Simulation summary

Formula & Case & Theory & Remark & Isotropic hyperfine parameter a(⁶⁹Ga) [MHz] & b(⁶⁹Ga) (axial hf term, A∥ = a + 2b) [MHz] \\
\hline
wurtzite gallium nitride & defect pair of a Sc dopant on a Ga site and F in an interstitial position, charge 0, spin 1/2, about Cs symmetry, nucleus: Ga with 4 N at 1.95 to 1.96 Å, 2.7 Å from the atom with the most spin & HSE06 & this charge is never the stable one; the isotropic part lacks core polarization & -24.9 & 0.71 \\